We ran ωB97M-V//ωB97X-D3(BJ) on the gas-phase dissociation VCl → V + Cl (remark: not checked against measurements; a ground state's spin is unsure) and found that its bond dissociation energy at 0 K is 4.27 eV.
When the N2 + H channel of gas-phase N2H dissociation (parent molecule: diazenyl radical) is calculated with r2SCAN-D4//ωB97X-D3(BJ) (remark: not checked against measurements; the neutral has a lower form), the bond dissociation energy at 0 K is -0.04 eV.